Computed values

At the LDA level, NbW₂Si₆ [No. 69] shows a density of states within about 0.2 eV of the Fermi energy of 0.275 states/eV per atom.
At the WC level, PtPdGe₂ [No. 26] shows a density of states within about 0.2 eV of the Fermi energy of 0.264 states/eV per atom.
At the vdW-DF-C09 level, Co₂Cu [No. 140] shows a density of states within about 0.2 eV of the Fermi energy of 1.121 states/eV per atom, a spin polarization near EF of -70.50 % and a largest single-site spin moment (m_max) of 1.585 μ_B.
At the revPBE level, AlAg [Cmmm] (on the lattice of IrAg) shows a density of states within about 0.2 eV of the Fermi energy of 0.302 states/eV per atom and a Fermi-surface average of vF of 10.66 10⁵ m/s.
According to GGA-PBE, RuNiCu [No. 156] (lattice parameters set to CoNiCu values) has a density of states within about 0.2 eV of the Fermi energy of 0.997 states/eV per atom.
At the r²SCAN level, LaNi₂Si₂ [No. 139] shows a density of states within about 0.2 eV of the Fermi energy of 0.699 states/eV per atom.
At the GGA-PBE level, zirconium nitride [No. 194] (sheared by +0.75% between the [112̄0] and [0001] axes) shows a density of states within about 0.2 eV of the Fermi energy of 0.274 states/eV per atom, an energy relative to the unstrained structure of 0.242 meV/atom and a tangential stress of 0.819 GPa.
At the BLYP level, MgGa3 [Pm-3m] (on the lattice of LuGa3) shows a density of states within about 0.2 eV of the Fermi energy of 0.386 states/eV per atom, a Fermi-surface average of vF of 11.60 10⁵ m/s, a polycrystalline shear modulus in the Voigt-Reuss-Hill approximation of 4.85 GPa, a polycrystalline Young's modulus (Hill) of 13.95 GPa, an elastic stiffness c11 of 49.60 GPa and an elastic stiffness c12 of 31.64 GPa.